First-principles data

The (011) facet of TlCs (space group Fddd) (outermost layer Cs, subsurface Cs and Cs, from the bulk band edges) was studied in HSE, where its electron affinity equals 1.40 eV.
Within r²SCAN, the (310) surface of Ba3Bi4O12 (space group Im-3m) (ending in 2 O over O) is found to have a work function of 4.98 eV.